DFT results

vacant O site near the boundary between non-crystalline SiO2 and non-crystalline InGaZnO4 (model 2), 1.3 Å into the amorphous InGaZnO4 from interface 2, total charge 0, reaction: the O vacancy + H2 → 2 H on its cations by HISS (remark: one path at one site in one model; an end point may not be fully relaxed; more than one step, with one saddle converged; not checked against measurements) => apparent reaction barrier measured from the isolated neutral site and gaseous H2 1.77 eV
an O vacancy near the interface of amorphous Al2O3 on amorphous InGaZnO4, 0.4 Å into the amorphous Al2O3 from interface 2, total charge 0, reaction: the O vacancy + H2 → 2 H on its cations by HSE06 (remark: one path at one site in one model; the H2 is bound to the site; not checked against measurements) => apparent reaction barrier measured from the isolated neutral site and gaseous H2 1.40 eV, energy of the final state with respect to the neutral site plus free H2 0.44 eV
intact Al–O bond near the amorphous Al2O3/amorphous InGa3Zn2O8 interface, 0.1 Å into the amorphous InGa3Zn2O8 from interface 1, total charge 0, reaction: among the atoms of Al-O + H2, a step that breaks In-O and H-H and forms In-H, Zn-O and O-H by HISS (remark: one path at one site in one model; a more direct path may be much lower; not checked against measurements) => apparent reaction barrier measured from the isolated neutral site and gaseous H2 2.25 eV
intact Ga–O bond near the amorphous HfO2/amorphous InGaZnO4 interface, 1.4 Å into the amorphous InGaZnO4 from interface 1, total charge 0, reaction: among the atoms of Ga-O + H2, a step that breaks Ga-H, Ga-H and O-H and forms Ga-H, Ga-H and O-H by RPBE (remark: one path at one site in one model; a more direct path may be much lower; not checked against measurements) => apparent reaction barrier measured from the isolated neutral site and gaseous H2 2.49 eV
an O vacancy near the interface of amorphous HfO2 on amorphous In2O3, 1.6 Å into the amorphous In2O3 from interface 2, total charge 0, reaction: the O vacancy + H2 → 2 H on its cations by HISS (remark: one path at one site in one model; may include a change elsewhere in the stack; not checked against measurements) => apparent reaction barrier measured from the isolated neutral site and gaseous H2 1.62 eV, energy of the final state with respect to the neutral site plus free H2 0.54 eV
a regular Ga-O bond near the interface of amorphous Al2O3 on β-Ga2O3(-201), 1.8 Å into the β-Ga2O3 from interface 1, total charge 0, reaction: Ga-O + H2 → Ga-H + H-O by r2SCAN+rVV10 (remark: one path at one site in one model; an end point may not be fully relaxed; not checked against measurements) => apparent reaction barrier measured from the isolated neutral site and gaseous H2 3.22 eV
regular homopolar Si-Si bond near the SiO2/Si(001) interface, 0.2 Å into the amorphous SiO2 from interface 2, total charge 0, reaction: Si-Si + H2 → Si-H + H-Si by RPBE (remark: one path at one site in one model; a route with other bond changes is lower; not checked against measurements) => apparent reaction barrier measured from the isolated neutral site and gaseous H2 2.97 eV
O vacancy near the SiO2/strained-Si0.5Ge0.5(001) interface, strain set by Si, 0.9 Å into the Si0.5Ge0.5 from interface 1, total charge 0, reaction: Si-Si + H2 → Si-H + H-Si by HSE06 (remark: one path at one site in one model; not checked against measurements) => apparent reaction barrier measured from the isolated neutral site and gaseous H2 1.63 eV, energy of the final state with respect to the neutral site plus free H2 -0.46 eV